Y3C2 (P-3m1) by rev-vdW-DF2 -> heat of formation -0.38 eV atom⁻¹